BiSbSe3, sheet, two layers, parallel, Se over a deeper Se
functional: HSE06
remark: doubtful
electron affinity: 5.01 eV

GeC, sheet, two layers, parallel, C over a hollow
functional: LDA
remark: doubtful
electron affinity: 3.42 eV

ordered AlSe0.5S0.5, two-dimensional crystal, bilayer, parallel stacking, Se over S
functional: LDA
electron affinity: 4.12 eV

Ga2SeS, sheet, two layers, turned 180°, S over Se
functional: PBE+D3+SOC
remark: doubtful
electron affinity: 3.68 eV